Computed values

Compound; Space group; Case; Method; Remark; Result
3C-silicon carbide; -; substitutional Be impurity at the Si site, 3C polytype, charge -1, spin 1/2, about C3v symmetry, nucleus: C with 3 Si at 1.86 Å, with the most spin; HSE06; -; "A_iso(¹³C) 76.4 MHz; anisotropic ¹³C HFC A_aniso (A∥ = A_iso + 2A_aniso) 53.2 MHz; net spin within the atom's Voronoi cell 0.586 electrons; N_s↑ − N_s↓ in the atom's PAW sphere 0.021 electrons; p-projected spin magnetization within the atom's PAW sphere 0.301 electrons"
carbon (C); Fd-3m, #227; substitutional Ag, charge 0, spin 3/2, about Td symmetry, nucleus: C with 3 C at 1.49 Å and 1 Ag at 1.90 Å, 1.9 Å from the atom with the most spin, mean of 4 alike; r2SCAN on HSE06 geometries; in a test radical the isotropic part was over 25% off the all-electron value; "A_iso(¹³C) 27.2 MHz; anisotropic ¹³C HFC A_aniso (A∥ = A_iso + 2A_aniso) 17.4 MHz"
HfZrO4; Pc; C on O's site next to Mg on Hf's site, polar orthorhombic phase, Hf and Zr in alternate (001) planes, charge +1, spin 1/2, on the O site with 2 Hf and 1 Zr at a mean 2.11 Å, about C1 symmetry, nucleus: C with 2 O at 1.38 to 1.41 Å, 1 Mg at 2.23 Å and 1 Hf at 2.26 Å, part of the defect and with the most spin; HSE06; this charge is never the stable one; "A_iso(¹³C) 71.8 MHz; anisotropic ¹³C HFC A_aniso (A∥ = A_iso + 2A_aniso) 61.1 MHz; net spin within the atom's Voronoi cell 0.569 electrons; N_s↑ − N_s↓ in the atom's PAW sphere 0.020 electrons; p-projected spin magnetization within the atom's PAW sphere 0.303 electrons"
monoclinic hafnium oxide; -; substitutional C impurity at the O site complexed with a substitutional Zr impurity at the Hf site, charge +3, spin 1/2, on the O site with 3 Hf at a mean 2.08 Å, about C1 symmetry, nucleus: C with 2 O at 1.38 to 1.40 Å, 2 Hf at 2.31 to 2.45 Å and 1 Zr at 2.63 Å, part of the defect and with the most spin; r2SCAN on HSE06 geometries; in a test radical the isotropic part was over 25% off the all-electron value; "A_iso(¹³C) 143 MHz; anisotropic ¹³C HFC A_aniso (A∥ = A_iso + 2A_aniso) 62.1 MHz"